gaseous TeCl4, name: tellurium tetrachloride | ωB97M-V without VV10//ωB97X-D3(BJ) (remark: not checked against measurements) | orientationally averaged static electronic polarizability 15.5 Å^3
IGZO (InGaZnO4) (P2/m), Ga-N pair (Ga_Zn–N_O), Ga and Zn ordered in rows, charge +1, spin 1/2, on the O site with 2 Ga and 2 Zn at a mean 2.03 Å, about Cs symmetry, nucleus: Zn with 4 O at 1.93 to 2.02 Å, 2.55 Å from the atom with the most spin | r²SCAN on HSE06 geometries | C_Q(⁶⁷Zn) 8.44 MHz | net spin within the atom's Voronoi cell 0.018 electrons
V_O near the a-HfO2/a-In3GaZn2O8 interface, 0.1 Å from interface 2 in a-HfO2, coordinated by 2 Hf and 1 Zn | HSE06 (remark: one site in one model; shallow levels aren't counted; a nearby site is lower; a lower state of another sort isn't counted; a lower structure may be missing) | stable charge q between the valence and conduction band edges of a-In3GaZn2O8 2 e
B-doped layered hexagonal Al0.75Sc0.25N (8.33% of cation sites, layers held flat), ε_xx = ε_yy = 0% referred to the wurtzite phase's (0001) plane, one SQS realization, Al32Sc12B4N48 | r2SCAN (remark: the same calculation in HSE06 missed its lab check) | calculated bandgap (counting any defect levels) 2.2 eV
P21/c monoclinic phase of Hf0.5Zr0.5O2 with Si dopants occupying 3.12% of cation sites, no applied stress, one SQS realization with cell contents Zr16Hf15SiO64 | HSE06 (remark: not checked against measurements) | shortest axis of the pseudocubic unit cell 5.126 angstrom | intermediate edge length of the pseudocubic cell 5.157 angstrom | length of the longest pseudocubic cell edge 5.332 angstrom
clean W(110), reaction [C6H5N]H* + Hf(OiPr)4 → [C6H5N]Hf(OiPr)3* + iPrOH (Hf(OiPr)4 = tetraisopropoxohafnium) at a full inhibitor layer of aniline (bound by aniline → C6H6N* + ½ H2; 2.0 per nm²), 1.48 nm² surface unit cell | r²SCAN+rVV10 (remark: not checked against measurements) | TS energy relative to separated reactants -1.42 eV | activation energy from the adsorbed state 0.66 eV | reaction energy with the products still adsorbed, referenced to the separated reactants -1.57 eV | reaction energy including product desorption, relative to the separated reactants -1.39 eV
Si(100)-2×1:Cl, with a single Cl on every dimer atom, reaction Ru(dmbd)(CO)3 → Ru(dmbd)(CO)2* + CO (Ru(dmbd)(CO)3 = tricarbonyl(2,3-dimethylbutadiene)ruthenium), 1.18 nm² surface unit cell | optB88-vdW//r²SCAN+rVV10 (remark: not checked against measurements) | reaction energy with the products still adsorbed, referenced to the separated reactants 0.83 eV | reaction energy including product desorption, relative to the separated reactants 1.07 eV | energy required to desorb the gaseous product 0.23 eV
hydroxyl-covered (0001) face of alpha-Al2O3 bearing 15.3 bridged OH groups per square nanometre, Ga atom (bonded to C, and to O of the surface) of intact adsorbed GaMe, coverage 0.73 × 10¹⁴ cm⁻² | r²SCAN on r²SCAN+rVV10 geometries | ground-state q_Bader(Ga) 0.55 e | net Bader charge of the core-ionized gallium atom, core-hole charge included 1.10 e | increase in the adsorbate's Bader electron population with the core hole (an overestimate of the charge transfer) 0.25
Ga in place of one Ni atom 4.4 Å below the Ni-terminated δ-Ni2Si(100) surface, axes b < a < c | r²SCAN+rVV10 on rescaled rev-vdW-DF2 geometries (remark: the same calculation in rev-vdW-DF2 missed its lab check on pure metals; the clean slab may be magnetic) | substitution energy of Ga for Ni (Ga referenced to gas-phase GaH3 minus 3/2 H2, Ni to ferromagnetic bulk Ni) -0.12 eV
Sn adatom on free-standing monolayer SnO | r²SCAN+rVV10 (remark: such values missed their lab check) | (0/-1) defect level above the top of the valence band 2.52 eV | (0/-1) defect level below the bottom of the conduction band 0.90 eV | (0/-1) charge transition level relative to the vacuum level -3.34 eV | (-1/-2) defect level above the top of the valence band 3.44 eV | (-1/-2) defect level below the bottom of the conduction band -0.02 eV | (-1/-2) charge transition level relative to the vacuum level -2.42 eV
gas-phase reaction InH2Me → InHMe + H | PBE0-D3(BJ) | initial-state In-H bond length for the ligand that is lost 1.732 angstrom | summed Wiberg-Mayer bond order to the departing ligand 0.92 | relaxed force constant of the breaking bond 183 N/m | total Bader charge of the departing ligand in the reactant complex -0.38 e | vertical bond dissociation energy, electronic energy only 301 kJ/mol
amorphous In-Ga-Zn-O (In:Ga:Zn = 1:1:2), O atom (bonded to 1 Ga and 2 Zn; 2.75 Å from the defect) at an O vacancy (charge +2; the missing O was bonded to 1 In and 3 Zn; nearest metals In at 2.1 Å, Zn at 2.3 Å, Zn at 2.5 Å, Zn at 2.8 Å and Ga at 3.4 Å) | LAK on r²SCAN geometries (remark: such values missed their lab check; a learned potential made the glass) | NQCC C_Q for ¹⁷O 4.45 MHz
Br⁻ production by DEA to gas-phase SeBr4 with SeBr3 as the neutral fragment | r²SCAN-D4//ωB97X-D3(BJ) (remark: not checked against measurements) | thermodynamic threshold energy at 0 K -2.05 eV
aqueous conversion of [Co(C6H5O3)(H2O)4]⁺ (octahedral, quartet, ligand bound by 1 carbonyl O and 1 phenolic O) to [Co(C6H5O3)(H2O)3]⁺ (trigonal bipyramidal, quartet, ligand bound by 1 carbonyl O and 1 phenolic O), balanced by liquid water; ligand, in any protonation state: maltolate | r²SCAN-D4/SMD//B3LYP-D4 with no outer waters (remark: not checked against measurements) | change in standard Gibbs free energy at 25 °C 12.0 kJ/mol
baddeleyite (zirconium dioxide), interstitial H, total magnetization (μB): 1 for q = 0, 0 for q = -1, metastable minimum for q = 0 | HISS + one-dimensional multiphonon theory with HSE06 coupling (remark: one charge is never the lowest (negative U); one vibration describes it poorly; the host also self-traps holes; other routes probably dominate; near or past the s-wave limit, so it only shows fast capture; depends on where the coupling is taken; such values missed their lab check badly, and real capture can be far faster) | direct non-radiative multiphonon capture cross-section for holes at room temperature, defect initially in charge state -1 2e-17 cm²
amorphous In-Ga-Zn-O (In:Ga:Zn = 5:1:3), O atom (bonded to 2 In and 1 Zn at 2.05 to 2.16 Å), defect-free, melt-quenched sample 1 | r²SCAN with semicore states (remark: such values missed their lab check; a learned potential made the glass; the sign means little, as η is near 1) | NQCC C_Q for ¹⁷O 3.95 MHz
the gas-phase dissociative ionization e⁻ + ZrCp2 → ZrCp + Cp⁺ + 2 e⁻ | PBE0-D3(BJ)//ωB97X-D3(BJ) (remark: not checked against measurements; a ground state's spin is unsure) | thermodynamic threshold energy at 0 K 12.97 eV
aqueous-phase attack of the HF2⁻ ion that cleaves the Si–N bond of Si(NH2)2(OH)-NHSiH3 (a cluster representing silicon nitride), explicit solvation by 3 further H2O, 1 mol dm⁻³ etchant, associative mechanism as an alternative to the lowest route found | ωB97M-V/C-PCM//B3LYP-D4 (remark: this method missed its lab check; ωB97M-V's Si-N barriers are far below those from measured etch rates) | ΔG‡(25 °C, largest rise from reactants or any earlier minimum) 83.8 kJ/mol
polar orthorhombic (Pca21) Hf0.5Zr0.5O2 with C on 12.5% of the cation sites, stress-free, one quasi-random Hf14Zr14C4O64 cell, single domain, axis 1 the long one and 3 along the polarization as counted from fluorite | r2SCAN (remark: not checked against measurements) | piezoelectric modulus e31 -0.57 C/m2 | piezoelectric modulus e32 -1.19 C/m2 | piezoelectric modulus e15 -0.17 C/m2 | piezoelectric modulus e24 0.42 C/m2
solid C12H28O4Si (SMILES CC(C)O[Si](OC(C)C)(OC(C)C)OC(C)C), molecular solid, space group: I41/a, formula units per primitive cell: 2 | rev-vdW-DF2 (remark: this method missed its lab check on differences between like compounds) | ΔE_ZPE (gas minus crystal) -4.9 kJ/mol
Σ77 (645)[11-2] symmetric tilt grain boundary in CsCl-type IrAl | r2SCAN (remark: not checked against measurements) | grain-boundary energy γ_GB 1.72 J/m² | interfacial excess volume per unit area 0.47 angstrom
gaseous Nb(SiH3)F4, name: tetrafluoro(silyl)niobium | binary-encounter-Bethe (BEB) theory on Hartree-Fock orbitals with an ωB97M-V threshold (remark: not checked against measurements; Hartree-Fock's electronic state may differ from DFT's) | peak electron-impact TICS 10.8 Å² | electron ionization (EI) cross-section peak energy 98 eV
pristine RuAl (110) facet, C atom (bonded to H and 2 C, and to 2 Ru of the surface; one of 2 alike) of intact adsorbed MgCp2, coverage 1.00 × 10¹⁴ cm⁻² | RPBE ΔSCF on r²SCAN+rVV10 geometries (remark: its lab check passed, but had no case like this; partly dissociated, with a bond stretched by over 18%; at best metastable, as a reacted form is lower) | C 1s core-electron binding energy (CEBE) from E_F on a scale anchored to one measured line 284.65 eV
carbon (C) (Fd-3m), (111)[11-2] shear superimposed on a constant hydrostatic tensile stress of 2 GPa, other stress components relaxed, stress and strain relative to the hydrostatic state | r2SCAN | effective elastic constant of the slowest sound wave at shear strain γ = 28% 92.5 GPa
gas-phase electron-impact dissociative ionization IrCl(CO)3 + e⁻ → Cl⁺ + Ir(CO)3 + 2e⁻ | PBE0-D3(BJ)//ωB97X-D3(BJ) (remark: not checked against measurements) | thermodynamic threshold energy at 0 K 16.90 eV
gaseous RhCp(CO)2⁺, doublet, cation of: dicarbonyl(cyclopentadienyl)rhodium | ωB97X-D3(BJ) | shortest centre–ligand Rh–C bond distance 1.963 angstrom | longest Rh–C distance from the central atom to a ligand 2.248 angstrom | angle between two Rh–C bonds 96 deg | ∠(C–Rh–Cp_cent) 129 deg
bilayer of H-WSTe (S-W-Te from the bottom) on WSe2 in AbA AcA stacking, site order bottom to top, uppercase = anion, coherently strained layers | optB86b-vdW (remark: not checked against measurements) | potential step ΔV (upper minus lower vacuum) 1363.8 mV
aqueous cleavage of the Si-Si bond of SiF-Si across the dimer of a nine-atom cage cut from Si(100) and capped with H (a cluster model of silicon) by F⁻, 3 additional explicit water molecules, 1 M etchant, associative mechanism | LC-ωPBE-D3(BJ)/SMD//B3LYP-D4 (remark: this method missed its lab check; the change with temperature is unreliable) | log10 of the reaction rate per bond in 1/s from the Eyring equation at 80 °C with 1 M etchant 2.1
gaseous CrO2F, name: fluorodioxochromium | CCSD(T)//ωB97X-D3(BJ) (remark: not checked against measurements; spin-contaminated) | vertical electron affinity (VEA) 2.59 eV | adiabatic electron affinity (EA_a) 3.13 eV
H⁺ release from aqueous [Ni(HSO4)(H2O)5]⁺ to form dissolved [Ni(SO4)(H2O)5], ligand, in any protonation state: sulfate | ωB97M-V/SMD//B3LYP-D4 with 12 explicit outer waters (remark: this method missed its lab check; the method's mean absolute error on like measurements is 1.6 log units) | pK_a at 25 °C -3.2 | standard reaction free energy ΔG° at 25 °C -18.0 kJ/mol
diamond-cubic Ge (Fd-3m) with 3.12% of its atoms replaced by Sb (1.4×10²¹ cm⁻³), neutral dopants arranged periodically, fixed undoped r2SCAN cell, without spin-orbit interaction, E_c evaluated at L | r2SCAN (remark: not checked against measurements) | doped-to-undoped band velocity ratio at the Fermi surface, corrected for supercell band folding 1 | spectral weight of the band crossing E_F after unfolding 98 % | relative Sb weight in the band's Fermi-surface states 7.0 % | host band weight on the substitution site before doping (at the Fermi surface) 3.1 %
dissociation of SiH3Cl* into SiH2Cl* and H* on the Si-terminated CoSi2(111) surface precovered with 16.1 Si atoms/nm², 1.12 nm² surface supercell | harmonic transition-state theory on r²SCAN+rVV10//rev-vdW-DF2 (remark: the same calculation in rev-vdW-DF2 missed its lab check on clean surfaces' barriers; DFT didn't follow the whole path) | log10 of the forward rate coefficient in s⁻¹ at 200 °C 6.9 | log10 of the forward rate coefficient in s⁻¹ at 300 °C 7.8 | log10 of the forward rate coefficient in s⁻¹ at 400 °C 8.3 | log10 of the backward rate constant in site⁻¹ s⁻¹ at 300 °C and unit coverages -0.7 | log10 γ at 300 °C, γ = reaction probability per gas-surface collision -4.8